Computed values

[r2SCAN on HSE06 geometries] monoclinic HfO2 (P21/c), S–Si defect pair (SO–SiHf), charge -1, spin 1/2, on the O site with 4 Hf at a mean 2.20 Å, about C1 symmetry, nucleus: Si with 3 O at 1.66 to 1.70 Å and 1 S at 2.26 Å, part of the defect and with the most spin (remark: this charge is never the stable one): net unpaired spin inside the atomic Voronoi polyhedron = 0.390 electrons